Calculations on InN (#186) (wurtzite structure, in tension along [2-1-10], other stresses relaxed) with DFT-r2SCAN yield a lowest phonon frequency (over a small supercell's wavevectors without the translations, negative if imaginary, at 17.5% tensile strain) of 1.78 THz. Calculations on Co (#194) (under a constant hydrostatic tension of 2 GPa, in tension along [0001], other stresses relaxed, stress and strain counted from the hydrostatic state) with DFT-PBEsol (remark: past the first instability in PBEsol) yield a lowest phonon frequency (over a small supercell's wavevectors without the translations, negative if imaginary, at 12.5% tensile strain) of -2.15 THz and a lowest phonon frequency (over a small supercell's wavevectors without the translations, negative if imaginary, at 20% tensile strain) of -3.90 THz. Calculations on Mo3Si (Pm-3n) (Cr3Si-type structure, in tension along [110], other stresses relaxed) with DFT-r2SCAN (remark: past the first instability in r2SCAN) yield a lowest phonon frequency (over a small supercell's wavevectors without the translations, negative if imaginary, at 20% tensile strain) of -1.54 THz. Calculations on Ru (#225) (in uniaxial strain normal to (100), lateral lattice held) with DFT-r2SCAN (remark: run without spin, though a magnetic state lies lower at the highest stress) yield a lowest phonon frequency (over a small supercell's wavevectors without the translations, negative if imaginary, at 6% tensile strain) of 1.76 THz. Calculations on PtAl2 (#225) (fluorite-type structure, in compression along [111], other stresses relaxed) with DFT-r2SCAN (remark: past the first instability in r2SCAN) yield a lowest phonon frequency (over a small supercell's wavevectors without the translations, negative if imaginary, at 8% compressive strain) of -0.79 THz, a lowest phonon frequency (over a small supercell's wavevectors without the translations, negative if imaginary, at 14% compressive strain) of -2.37 THz and a lowest phonon frequency (over a small supercell's wavevectors without the translations, negative if imaginary, at 22% compressive strain) of -4.01 THz. With DFT-r2SCAN, we obtain for CoSi (P213) (B20 structure, in shear on (001) along [110], other stresses relaxed) a lowest phonon frequency (of the zone-centre optical modes, negative if imaginary, at 21% shear strain) of 3.94 THz. With DFT-r2SCAN, we obtain for NiAl (#221) (in shear on (110) along [1-10], other stresses relaxed) a lowest phonon frequency (over a small supercell's wavevectors without the translations, negative if imaginary, at 35% shear strain) of 3.67 THz and a lowest phonon frequency (over a small supercell's wavevectors without the translations, negative if imaginary, at 45.5% shear strain) of 1.90 THz. With DFT-r2SCAN, we obtain for ZrC (#225) (in tension along [100], other stresses relaxed) (remark: past the first instability in r2SCAN) a lowest phonon frequency (over a small supercell's wavevectors without the translations, negative if imaginary, at 10% tensile strain) of -2.63 THz and a lowest phonon frequency (over a small supercell's wavevectors without the translations, negative if imaginary, at 15% tensile strain) of -5.74 THz. Calculations on Ag (#225) (in shear on (001) along [110], other stresses relaxed) with DFT-r2SCAN yield a lowest phonon frequency (over a small supercell's wavevectors without the translations, negative if imaginary, at 10.5% shear strain) of 1.23 THz. Calculations on ScN (#225) (in shear on (001) along [110], other stresses relaxed) with DFT-r2SCAN (remark: past the first instability in r2SCAN) yield a lowest phonon frequency (over a small supercell's wavevectors without the translations, negative if imaginary, at 21% shear strain) of -4.38 THz. Calculations on Cu3Sn (#59) (D0a structure, axes b < c < a, in tension along [100], other stresses relaxed) with DFT-r2SCAN yield a lowest phonon frequency (over a small supercell's wavevectors without the translations, negative if imaginary, at 8.8% tensile strain) of 0.70 THz. With DFT-r2SCAN, we obtain for NbAl3 (#139) (D022 structure, in tension along [100], other stresses relaxed) a lowest phonon frequency (over a small supercell's wavevectors without the translations, negative if imaginary, at 10% tensile strain) of 3.04 THz and a lowest phonon frequency (over a small supercell's wavevectors without the translations, negative if imaginary, at 12.5% tensile strain) of 2.41 THz.